Computed values

crystal	space group	case	functional	remark	result	measured
InAl4PAs4	R3m, rhombohedral	substitutional Ge impurity at the As site (Ge_As) (site 3 of 4), 1/16 substitution	DFT (LDA)	doubtful: it includes the strain energy of another functional's geometry	ΔE_sub 1.60 eV	-
Yb2NbAsO8	I-4m2, tetragonal	-	MGGAC	-	hole effective mass mh* harmonically averaged over directions 7.087 m_0	-
LaPt4CuGa2	R-3m, rhombohedral	substitutional Zn impurity at the Ga site (Zn_Ga), x_Zn = 12.5%	hybrid DFT (HSE06)	-	electronic density of states near the Fermi level (within about 0.4 eV) 0.340 states/eV per atom	-
Mg3SSe2	Immm	(010) surface, 10.7 Å film	r2SCAN+D4	-	calculated band gap Eg 2.75 eV	-
Cr2CoNi5	I4/mmm, tetragonal	-	DFT (r2SCAN)	doubtful	Poisson's ratio (Voigt–Reuss–Hill average) 0.305; longitudinal sound velocity vl (polycrystalline) 5.947 km s⁻¹; transverse sound velocity vt of the polycrystalline aggregate 3.148 km s⁻¹; elastic-constant Debye temperature TD 470.7 K	-
V3Ir5	Amm2, orthorhombic	-	hybrid DFT (HSE06)	-	electronic density of states near the Fermi level (within about 0.4 eV) 0.546 states/eV per atom	-
PtTaNbS4Se2	Cm, monoclinic	-	r2SCAN+D3(BJ)	-	mass density 6.904 g/cm^3; mean nearest-neighbour (NN) spacing 2.423 Å; unit-cell parameter a 12.18 Å; b 3.306 Å; cell parameter along the c axis 9.950 Å; conventional unit-cell parameter β 114.9 degrees	-
ScTi5Co6	Immm, orthorhombic	(001) facet, d_slab = 6.3 Å	DFT (r2SCAN)	doubtful	electronic density of states near the Fermi level (within about 0.2 eV) 0.819 states/eV per atom; spin polarization around the Fermi energy -8.35 %; largest atomic spin magnetic moment 1.367 Bohr magnetons	-
K4Au4SeS7	Imm2	-	DD-PBE0	-	calculated band gap Eg 2.15 eV	-
NiAs-type AlAs	P63/mmc, hexagonal	-	LAK	-	electronic density of states near the Fermi level (within about 0.4 eV) 0.173 states/eV per atom	-
RbLiGeF6	P312, trigonal	(11-20) facet, d_slab = 7.8 Å	r2SCAN+D3(BJ)	-	calculated band gap Eg 4.02 eV	-
2H-AgAlO2	-	-	TPSSh	-	calculated largest Eg near the Fermi energy 2.400 eV; calculated energy gap between occupied and unoccupied states 2.400 eV	AgAlO2 (β, cristobalite type): band gap = 2.95 eV
CdSn5Se6	C2/m, monoclinic	(010) facet, d_slab = 18.8 Å	DFT-PBEsol	-	ionisation energy 4.28 eV	-
TiPt4	-	(001) film, about 14 Å thick (on the ordered crystal's own axes)	hybrid DFT (HSE06)	-	calculated band gap Eg 0.00 eV	-
CrCoIr2	P4/mmm, tetragonal	-	DFT-PBEsol	-	magnetic moment 0.21 μB per atom	-
Sr3MnN3	Cmcm	neutral N vacancy (site 2 of 2), 28-atom cell	hybrid DFT (HSE06)	-	calculated largest Eg near the Fermi energy 0.538 eV; calculated energy gap between occupied and unoccupied states 0.513 eV; net spin magnetic moment per cell 1 Bohr magnetons; largest atomic spin magnetic moment 3.123 Bohr magnetons	-
HfTiNiSi2	I-4m2, tetragonal	substitutional Nb impurity at the Hf site (Nb_Hf), 1/5 substitution	hybrid DFT (HSE06)	-	ΔE_sub 0.73 eV	-
Au2Ag3Cu2	Cmmm	-	SOGGA	-	electronic density of states near the Fermi level (within about 0.2 eV) 0.291 states/eV per atom	-
MgIr4Zn2Ga	P4/mmm	Pb substituting for Ga, 1 in 4	DFT-PBEsol	-	electronic density of states near the Fermi level (within about 0.4 eV) 0.530 states/eV per atom	-
Ga3BN3P	P3m1, trigonal	(11-20) facet, d_slab = 7.9 Å	HISS	-	electron affinity (EA) 3.36 eV	-
KNaCu2S2	Imm2, orthorhombic	-	DFT-PBEsol	-	heat of formation -0.68 eV atom⁻¹	-
ScPtPdIn	F-43m	(110) surface, 6.9 Å film	r2SCAN+SOC	-	electronic density of states near the Fermi level (within about 0.2 eV) 0.519 states/eV per atom	-
MgScAu2Si2	Amm2, orthorhombic	substitutional Sn impurity at the Si site (Sn_Si), 1/8 substitution	r2SCAN+SOC	doubtful: it includes the strain energy of another functional's geometry	ΔE_sub 0.63 eV	-
orthorhombic SiSe2	-	substitutional vanadium impurity at the Si site, 1/12 substitution	DD-RSH-CAM	-	calculated largest Eg near the Fermi energy 2.466 eV; calculated energy gap between occupied and unoccupied states 2.466 eV; net spin magnetic moment per cell 1 Bohr magnetons; largest atomic spin magnetic moment 1.274 Bohr magnetons	undoped SiSe2 (phase not stated): band gap = 2.4 eV
U3Pt3Sn4	I-43d, cubic	-	DFT-PBEsol	not the ground state	electronic density of states near the Fermi level (within about 0.4 eV) 2.107 states/eV per atom; spin polarization around the Fermi energy 46.12 %; largest atomic spin magnetic moment 0.930 Bohr magnetons	-
NbWMoCo5	Amm2	neutral Co vacancy (site 1 of 3), 32-atom cell	DFT-PBEsol	-	electronic density of states near the Fermi level (within about 0.4 eV) 1.076 states/eV per atom; net spin magnetic moment per cell 0.000 Bohr magnetons; largest atomic spin magnetic moment 0.000 Bohr magnetons	-
rhombohedral Ba2BiTaO6	-	substitutional Sn impurity at the Ta site (Sn_Ta), 1/4 substitution	DFT (r2SCAN)	-	unit-cell parameter a 6.079 Å; cell parameter along the c axis 14.73 Å; average distance from the dopant site to its 6 nearest neighbors 2.066 Å; relative change in volume per atom -0.403 %	-
SrMg2PtGa	I4mm, tetragonal	(100) facet, d_slab = 6.6 Å	hybrid DFT (HSE06)	doubtful: it includes the strain energy of another functional's geometry	surface energy γ 0.87 J/m^2	-
Mg2CdHg5S8	I-42m, tetragonal	-	PBEsol+D3	-	hole effective mass mh* harmonically averaged over directions 0.204 m_0	-
Na5InO4	Pmmn, orthorhombic	(010) facet, d_slab = 15.2 Å	r2SCAN+D4	-	calculated Eg^dir 1.917 eV	-
Sc3Ga	Pm-3m, cubic	(111) facet, d_slab = 10.0 Å	DFT (r2SCAN)	-	calculated band gap Eg 0.00 eV	-
MgAg2Cu	I4/mmm, tetragonal	(100) facet, d_slab = 8.0 Å	PET-MAD-S 1.6 (machine-learned potential)	-	surface energy γ 1.13 J/m^2	-